DFT results

We ran DFT-r2SCAN on tetragonal Ag$_2$CuInSe$_4$Ti [P$\bar{4}$2m] and found that its ΔH$_f$ is -0.56 eV per atom.
We ran DFT-HSE06 on a (010) film of Sc6Au5Ag (about 7 Å thick ({110} on the underlying cubic axes), with Pd for the outermost Au) and found that its vacuum work function is 3.41 eV.